hexagonal BaPtSb (barium platinum antimonide) (P-6m2), iron substituting for platinum, 1 in 8 by WC -> density of states within about 0.4 eV of the Fermi energy 0.569 states/eV per atom, spin polarization near the Fermi level -13.97 %, total spin magnetic moment of the cell 3.319 Bohr magnetons, highest spin magnetic moment among all atomic sites 2.941 Bohr magnetons
monoclinic ZrTa7C8 (zirconium tantalum carbide) (P2/m), nitrogen substituting for carbon (site 1 of 4), 12.5% N by PBEsol -> density of states within about 0.4 eV of the Fermi energy 0.304 states/eV per atom
Hg2STe (R3m) by PBE -> density of states within about 0.4 eV of the Fermi energy 0.091 states/eV per atom
C15 Al2Ca, neutral antisite aluminum on the calcium sublattice, 24-atom cell by r2SCAN -> density of states within about 0.4 eV of the Fermi energy 0.468 states/eV per atom
orthorhombic Ag2GeSiTi2 (Pmn2_1), neutral antisite titanium on the silver sublattice (next to 2 Ag, 3 Ge, 1 Si and 6 Ti), 24-atom cell by PBEsol -> density of states within about 0.4 eV of the Fermi energy 0.707 states/eV per atom
monoclinic Zn3Al5 intermetallic (P2/m), gallium substituting for zinc (next to 8 Al and 4 Zn), 1 in 12 by LDA (remark: doubtful: the k-mesh, or the interpolation on it, may be too coarse) -> density of states within about 0.4 eV of the Fermi energy 0.331 states/eV per atom
alpha-C2SiTi3, oxygen substituting for carbon, 1 in 16 by r2SCAN -> density of states within about 0.4 eV of the Fermi energy 0.323 states/eV per atom
tetragonal IrCoNiAl3 intermetallic (P4mm), germanium substituting for aluminum (next to 6 Al, 4 Ir and 4 Ni), 16.7% Ge by PBE -> density of states within about 0.4 eV of the Fermi energy 0.424 states/eV per atom, spin polarization near the Fermi level 2.08 %, total spin magnetic moment of the cell 0.979 Bohr magnetons, highest spin magnetic moment among all atomic sites 0.485 Bohr magnetons
rhombohedral CNNb2 (R-3m), bismuth substituting for niobium, 1 in 14 by PBEsol -> density of states within about 0.4 eV of the Fermi energy 0.325 states/eV per atom
HfS2Se2Sn, antimony substituting for tin in a sheet, 25% Sb by rev-vdW-DF2 -> density of states within about 0.4 eV of the Fermi energy 0.177 states/eV per atom
orthorhombic ordered Sn0.5Ge0.5 (Pmma), neutral vacant tin site, 32-atom cell by r2SCAN -> density of states within about 0.4 eV of the Fermi energy 0.213 states/eV per atom
LiNbO3-type MnO3Sn, gallium substituting for tin, 1 in 8 by r2SCAN (remark: doubtful) -> density of states within about 0.4 eV of the Fermi energy 0.160 states/eV per atom, spin polarization near the Fermi level -6.51 %
Hf6CN3 (Pm), Zr substituting for Hf (site 1 of 6), 16.7% Zr by r²SCAN+rVV10 -> density of states within about 0.4 eV of the Fermi energy 0.393 states/eV per atom
rhombohedral CGeSi2 (R3m), phosphorus substituting for germanium, 14.3% P by PBE -> density of states within about 0.4 eV of the Fermi energy 0.172 states/eV per atom
WP (P-6m2) by PBEsol -> density of states within about 0.4 eV of the Fermi energy 0.380 states/eV per atom
Th3Au4 (R-3) by r2SCAN -> density of states within about 0.4 eV of the Fermi energy 0.882 states/eV per atom